DFT results

Calculations on amorphous indium gallium zinc oxide (In:Ga:Zn = 3:1:1 in atomic ratio) with interstitial oxygen (where, in charge state 0, a peroxide bond joins an O lying 1.99 Å from Zn and 2.18 Å from In to an O lying 2.15, 2.24 and 2.64 Å from three In atoms) with HSE06 hybrid DFT (remark: a learned potential made the glass; not checked against measurements, and a related check on crystals missed; a single hole may be bound too weakly; one site in one model; includes a lasting rearrangement of the glass) yield an effective U of the defect of -1.08 eV. Calculations on charge-compensated In-doped tetragonal ZrO<sub>2</sub> (P42/nmc) with In on 6.25% of cation sites and vacancies on 1.56% of O sites (epitaxially strained to the (111) plane of the polar phase at -2% biaxial strain, in its own lowest-energy orientation, single Zr<sub>30</sub>In<sub>2</sub>O<sub>63</sub> SQS) with GGA-PBEsol (remark: the same calculation in r2SCAN+rVV10 missed its lab check) yield a ΔE relative to the polar Pca2_1 film of -8.4 meV per formula unit. Calculations on the dissociation of adsorbed Si<sub>2</sub>H<sub>6</sub> into adsorbed SiH<sub>3</sub>SiH<sub>2</sub> and H on the Br-covered, Si-terminated Mo<sub>3</sub>Si(110) surface (7.4 Br nm⁻²) (simulation cell of 1.35 nm² in the surface plane) with optB88-vdW//rev-vdW-DF2 (remark: the same calculation in rev-vdW-DF2 missed its lab check on clean surfaces' barriers; the layer rearranges into a higher form than its reference, and a lower one may exist; it binds differently on the clean surface) yield a change in apparent activation energy relative to the clean surface, both measured from the gas phase of 1.95 eV. With HSE06 hybrid DFT, we obtain for a regular O atom (as a self-trapping site) near the interface of amorphous HfO2 on amorphous InGaZn4O7 (3-coordinated site (all Hf) in amorphous HfO<sub>2</sub>, 3.6 Å away from interface 2) (remark: one site in one model; the glass itself may hold the carrier; not converged with the cell's size; this method missed its lab check) an ε(+2/+1) − E<sub>VBM</sub>, a-InGaZn<sub>4</sub>O<sub>7</sub> of 0.95 eV, a trap level (+2/+1) below E<sub>C</sub> of a-InGaZn<sub>4</sub>O<sub>7</sub> of 1.52 eV, an ε(+2/+1) − E<sub>VBM</sub>, a-HfO<sub>2</sub> of 0.87 eV and a trap level (+2/+1) below E<sub>C</sub> of a-HfO<sub>2</sub> of 4.69 eV. Calculations on the Al<sub>Si</sub>-N<sub>O</sub> associate in alpha-quartz SiO<sub>2</sub> (lowest formation energy configuration for each q) with DD-r²SCAN (remark: depends on the cell's size; not checked against measurements) yield a relaxation volume (charge state +1, electron reservoir at the VBM) of -5.8 Å^3 and a defect relaxation volume in charge state +1 at E<sub>F</sub> = E<sub>CBM</sub> of 14.9 Å^3. With transition-state theory on ωB97M-V//r²SCAN+rVV10, we obtain for the reaction H2 → H* + H* (dissociative adsorption) on rutile-TiO<sub>2</sub>(110), adsorbate-free (1.15 nm² slab cell) (remark: r2SCAN+rVV10 missed its lab check on barriers; sensitive to the slab's thickness) a base-10 logarithm of the per-site rate (s⁻¹, per free site) of barrier crossing from the gas at 1 Torr and 100 °C of -7.2, a base-10 logarithm of the per-site rate (s⁻¹, per free site) of barrier crossing from the gas at 1 Torr and 200 °C of -5.0, a base-10 logarithm of the per-site rate (s⁻¹, per free site) of barrier crossing from the gas at 1 Torr and 300 °C of -3.5 and a base-10 logarithm of the per-site rate (s⁻¹, per free site) of barrier crossing from the gas at 1 Torr and 400 °C of -2.5. With one-shot HSE06 on r²SCAN+rVV10 orbitals and geometries, we obtain for an antipolar Pbca ZrO<sub>2</sub> (001) slab in vacuum (6 cation layers) (indices for (a, b, c) = (10.1, 5.3, 5.1) Å, substitutional NH on O sites, 2 per 53 Å² on each side) (remark: not checked against measurements; sensitive to the arrangement of H; the k-mesh can miss a band edge) an ionisation energy (mean of both faces) of 7.13 eV, an E<sub>ea</sub> averaged over the two sides of 2.41 eV and a theoretical band gap (counting any surface states) of 4.73 eV. With DFT-LDA, we obtain for Ga-V co-doped m-ZrO<sub>2</sub> (P21/c), 3.12 cat% Ga and 3.12 cat% V (zero pressure, one Zr<sub>30</sub>GaVO<sub>64</sub> SQS) (remark: not checked against measurements) a theoretical band gap (counting any defect levels) of 1.73 eV. With HISS, we obtain for a Ge dangling bond (backed by two Ge and one O) with Sb in place of the Ge near the interface of GeO2 on Ge(001) (0.8 Å into the Ge from interface 1) (remark: one site in one model; not checked against measurements) a passivation reaction energy (negative if exothermic) exchanging atoms with rhombohedral Sb and Ge (Fermi level at mid-gap of Ge) of -0.53 eV. With DD-PBE0 on HSE06 geometries, we obtain for the Cd<sub>Ga</sub>-Cd<sub>Ga</sub> associate in zincblende GaP (space group F-43m, #216) (charge -1, spin 1/2, about C2v symmetry, nucleus: P with 4 Ga at 2.35 to 2.36 Å, 3.74 Å from the atom with the most spin, mean of 4 alike) a net unpaired spin inside the atomic Voronoi polyhedron of 0.018 electrons. Calculations on aqueous-phase [Zr(C<sub>3</sub>H<sub>6</sub>NO<sub>3</sub>)(OH)<sub>3</sub>(H<sub>2</sub>O)<sub>2</sub>] (capped octahedral, singlet, ligand bound by 1 amine N and 1 carboxyl O, protonated at alcohol O; ligand, in any protonation state: L-serinate) with ωB97M-V/SMD//B3LYP-D4 with 12 explicit outer waters yield a net IAO charge on the outer-sphere waters of -0.08 e. With RPBE//r²SCAN+rVV10, we obtain for Ru(0001), with a quarter layer of O in hcp hollows (2×2), after adsorbing 15.9 Cl per nm² (1.01 nm² cell) (remark: a rebuilt layer, which a real surface needn't reach; r2SCAN+rVV10 missed its lab check on level shifts) a modification-induced work function change, ΔΦ of 1.13 eV. With HSE06 hybrid DFT, we obtain for Bi<sub>Te</sub> in trigonal Te (atoms exchanged with reservoirs of the pure elements) (remark: an unsure finite-size correction; not checked against measurements) a ΔH<sub>f</sub> (E<sub>F</sub> = E<sub>VBM</sub> + E<sub>g</sub>/2) of 0.01 eV, a q minimizing the formation energy E<sub>f</sub>(q) at E<sub>F</sub> = E<sub>g</sub>/2 above the VBM of -1 e and a formation energy (charge -1, Fermi level at VBM) of 0.31 eV. With r²SCAN on r²SCAN+rVV10 geometries, we obtain for a Si atom (in ClH2Si; bonded to 2 H and Cl, and to N of the surface) of reacted SiH2Cl2 (split into ClH2Si (on N) and Cl (on Si)) on bare (10-10) face of beta-Si<sub>3</sub>N<sub>4</sub> (adsorbed at a surface density of 0.76 × 10¹⁴ per cm²) (remark: other products may be lower) a ground-state Bader charge of Si of 2.80 e, a QTAIM charge of Si in the presence of the core hole, including the hole's charge of 2.24 e and a ΔN<sub>Bader</sub> of the adsorbate (core-hole state minus ground state, overestimates charge transfer) of 0.35. With r²SCAN-D4/SMD//B3LYP-D4 with no outer waters, we obtain for the aqueous conversion of [TiCl2(OH)2(H2O)2]⁻ (distorted octahedral, doublet) to [TiCl2(OH)2]⁻ (tetrahedral, doublet) (water gained or lost referenced to the liquid) (remark: not checked against measurements) a ΔG° at 25 °C of 9.2 kJ mol⁻¹. With PBE0-D3(BJ) on r²SCAN+rVV10 geometries, we obtain for the reaction B-O + HBr → B-Br + H-O of one molecule with one B-O bond in borophosphosilicate glass with three B and two P to 14 Si (modelled as Si28B6P4O75) (at one 1.37 Å bond picked for a low transition state, with the attacked B bonded to 3 O, and the leaving O to 1 B and 1 Si at an angle of 118° to the bond) (remark: the glass is a bond-switching model) a theoretical supercell bandgap at the Γ point prior to insertion of the molecule of 7.73 eV and a theoretical supercell band gap at Γ with the unreacted molecule nearby of 7.44 eV. Calculations on C on O's site with added H near the interface of amorphous Al2O3 on amorphous InGa3Zn2O8 (5.9 Å into the amorphous InGa3Zn2O8 from interface 1) with HISS (remark: one site in one model; includes a wider rearrangement of the stack; an unsure charge correction; the passivant doesn't stay bonded at the defect; its depth differs with its charge; not checked against measurements) yield a binding energy of H relative to a free H atom (positive if bound), Fermi level at the VBM of amorphous InGa<sub>3</sub>Zn<sub>2</sub>O<sub>8</sub> of 5.79 eV and an energy required to remove the H atom to a free atom, with the Fermi level at midgap of amorphous InGa<sub>3</sub>Zn<sub>2</sub>O<sub>8</sub> of 3.88 eV. With DFT-LDA, we obtain for charge-compensated Ba-doped tetragonal Hf<sub>0.75</sub>Zr<sub>0.25</sub>O<sub>2</sub> (P42/nmc) with Ba on 6.25% of cation sites and vacancies on 3.12% of O sites (zero pressure, one Hf<sub>23</sub>Zr<sub>7</sub>Ba<sub>2</sub>O<sub>62</sub> SQS) (remark: not checked against measurements; the tetragonal cell is distorted, and is tetragonal only on average) an ε<sub>∞</sub> (mean) of 5.17. With LAK on r²SCAN geometries, we obtain for a Ga atom (bonded to 4 O; 3.65 Å from the defect) at interstitial H (charge -1; as a hydroxyl; nearest metals Ga at 2.3 Å, Zn at 2.4 Å, Zn at 2.5 Å, Zn at 2.6 Å and In at 2.6 Å) in a-InGaZnO<sub>4</sub> (cooling rate 3 K/ps) (remark: such values missed their lab check; a learned potential made the glass; it may ionize in a larger cell; metals trap two of the electrons, and in HSE06 such forms are almost never as stable as charge +1) a ⁷¹Ga quadrupole coupling constant (C_Q) of 10.9 MHz. Calculations on an In atom (bonded to 5 O; to 6 O without the defect; 3.92 Å from the defect) at interstitial H (charge -1; as a hydroxyl; nearest metals In at 2.4 Å, In at 2.6 Å, In at 2.8 Å, In at 2.8 Å and In at 3.5 Å) in amorphous indium gallium oxide with an atomic In:Ga ratio of 3:1 with r2SCAN meta-GGA (remark: not checked against measurements; a learned potential made the glass; it may ionize in a larger cell; metals trap two of the electrons, and in HSE06 such forms are almost never as stable as charge +1; includes a lasting rearrangement of the glass; without the cell's charged background, about 0.2 eV higher per unit of positive charge; with the core hole its sign may differ) yield an initial-state chemical shift of the In 1s binding energy from its mean in the defect-free film of 0.12 eV and an In 1s binding energy shift without final-state effects, relative to the same atom in the absence of the defect of 0.40 eV. Calculations on Ir(hfac)(ads) + O(ads) → Ir(CF<sub>3</sub>C(O)CC(CF<sub>3</sub>)O)(ads) + OH(ads) on Ir(100) (hfac: hexafluoroacetylacetonate) with rev-vdW-DF2 (remark: this method missed its lab check) yield an activation barrier from reactants adsorbed at infinite separation of 1.03 eV. With DD-PBE0, we obtain for interstitial H in amorphous In-Hf-Zn oxide (In:Hf:Zn = 3:1:2) (mean over sites) (remark: a learned potential made the glass; not checked against measurements) a +1/-1 charge-state transition level measured downward from the CBM (non-hydride configurations excluded at -1) of -0.28 eV. Calculations on a surface Hf atom (bonded to 6 O, and to O of the adsorbate; 1.5 Å below the adsorbate-free surface's top heavy atom; one of 2 alike) beside intact adsorbed Ti(OiPr)4 on hydroxylated monoclinic HfO<sub>2</sub>(-111) surface (2.3 terminal OH/nm², 2.3 bridging OH/nm²) (adsorbed at a surface density of 0.57 × 10¹⁴ per cm²) with r²SCAN ΔSCF on r²SCAN+rVV10 geometries (remark: its lab check passed, but had no case like this; less sure for a transition metal in a compound) yield a Hf 4f7/2 BE shift from the substrate signal of -0.03 eV, an initial-state contribution to the Hf 4f7/2 core-level shift relative to the substrate peak of -0.09 eV and a relaxation contribution to the Hf 4f7/2 chemical shift with respect to the substrate peak of 0.06 eV. Calculations on La-V co-doped m-HfO<sub>2</sub> (P21/c), 9.38 cat% La and 9.38 cat% V (zero pressure, one Hf<sub>26</sub>La<sub>3</sub>V<sub>3</sub>O<sub>64</sub> SQS) with r2SCAN meta-GGA (remark: not checked against measurements) yield a smallest pseudocubic lattice constant of 5.143 Å, a median of the three pseudocubic lattice parameters of 5.179 Å and a longest cell edge in the pseudocubic setting of 5.391 Å. Calculations on Be<sub>Si</sub> in CoSi<sub>2</sub> (space group Fm-3m, #225) with RPBE on r²SCAN geometries (remark: not checked against measurements) yield a defect formation energy of dissolved Be, chemical potentials fixed by bulk Be and bulk Si of 0.93 eV. With r²SCAN+rVV10, we obtain for the band of the O-H stretch of weakly hydrogen-bonded OH bonded to Al (3 modes per cell) at the reacting site before the step O-H* + Hf(NMe2)4 → O-Hf(NMe2)3* + HNMe2 on AlN(10-10) with OH and H coadsorbed one per site on all first-layer Al and N atoms respectively (lateral cell size 0.9 nm²) an intensity-weighted average harmonic wavenumber of 3751 cm-1 and a harmonic wavenumber ν̃ of the deuterated analogue (D instead of H) of 2732 cm-1. With r²SCAN on HSE06 geometries, we obtain for the Al<sub>Hf</sub>-Y<sub>Hf</sub> associate in HfZrO<sub>4</sub> (space group Pc, #7) (polar orthorhombic phase, Hf and Zr in alternate (001) planes, charge -1, spin 1/2, about C1 symmetry, nucleus: O with 1 Al at 1.99 Å, 1 Hf at 2.06 Å, 1 Zr at 2.21 Å and 1 O at 2.29 Å, 2.29 Å from the atom with the most spin) (remark: this charge is never the stable one; in a test radical the isotropic part was over 25% off the all-electron value) an isotropic hyperfine parameter a for ¹⁷O of -62.3 MHz and a ¹⁷O anisotropic hfi parameter (A∥ − a)/2 of -44.4 MHz. Calculations on the gas-phase ion-pair formation e⁻ + ZnMe(NMe2) → ZnMe⁻ + NMe2⁺ (rearranged) + e⁻ with r²SCAN-D4//ωB97X-D3(BJ) (remark: not checked against measurements) yield an E<sub>th</sub> (thermochemical, 0 K) of 8.01 eV. With harmonic transition-state theory on rev-vdW-DF2, we obtain for the reaction H2O* + O* → 2 OH* on Al-terminated NiAl(100) (remark: this method missed its lab check on barriers; no saddle, as the path falls straight to the products) a log10 of the forward rate constant in s⁻¹ at 200 °C, per site at unit coverages of 12.4, a log10 of the forward rate constant in s⁻¹ at 300 °C, per site at unit coverages of 12.5, a log10 of the forward rate constant in s⁻¹ at 400 °C, per site at unit coverages of 12.6 and a log10 of the site-normalized backward rate constant in s⁻¹ at unit coverages, 300 °C of 3.7. With LAK on r²SCAN geometries, we obtain for 4H-SiC (P63mc) with N on 0.781% of the Si sites (3.8×10²⁰ cm⁻³) (periodic array of neutral dopants, site beside 4 C (quasi-cubic), at the undoped r2SCAN lattice, site symmetry m, no spin-orbit coupling) (remark: not checked against measurements; another form is close in energy, and other methods may prefer it) a theoretical mean energy of the second-lowest minority-spin in-gap impurity band relative to the VBM of 2.33 eV, a theoretical energy of the bottom of the second-lowest minority-spin in-gap impurity band above the valence-band maximum of 2.16 eV, a theoretical top of the second-lowest minority-spin impurity band in the gap above the valence band edge of 2.43 eV, an occupancy of the second-lowest minority-spin band of impurity states in the forbidden gap of 0.0 %, a fraction on N of the second-lowest minority-spin impurity band in the band gap of 26 % and a fraction of the second-lowest minority-spin in-gap impurity band localized on the neighbors of N of 34 %. Calculations on a Si atom (bonded to 3 Si at 2.32 to 2.36 Å and 1 Ge at 2.41 Å; 3.8 Å from the defect's centre; 7.7 Å into the Si0.75Ge0.25 from the interface) at a Ge vacancy (charge -2; 7.7 Å into the Si0.75Ge0.25 from the interface) in a stack of SiO<sub>2</sub>/Si<sub>0.75</sub>Ge<sub>0.25</sub>(001) stack with the Si<sub>0.75</sub>Ge<sub>0.25</sub> coherently strained to silicon with PBEsol ΔSCF on HSE06 geometries (remark: atoms' shifts narrowly missed their lab check; one small model of the interface; the alloy is an ordered stand-in; the frozen core made Si's shifts 12% too large in test molecules) yield a Si 2p CLS vs. the same atom with the defect absent of -0.67 eV, a contribution of initial-state effects to the silicon 2p XPS shift compared with the same atom without the defect of -0.65 eV and a screening part of the defect-induced Si 2p core-level shift (same atom, with vs. without the defect) of -0.02 eV. Calculations on subsurface interstitial F under the Si-terminated hexagonal MoSi2(10-11) surface (the most weakly bound atom of an adsorbed layer of 9.8 F atoms/nm² (7 per cell), with the others left on the surface, most stable site 2.15 to 4.3 Å deep) with BEEF-vdW on rescaled rev-vdW-DF2 geometries (remark: the same calculation in rev-vdW-DF2 missed its lab check on pure metals; metastable, as a structure with a displaced host atom lies lower; reference state: metastable, as a structure with a displaced host atom lies lower) yield an energy referenced to fluorine adsorbed on the surface of 4.60 eV.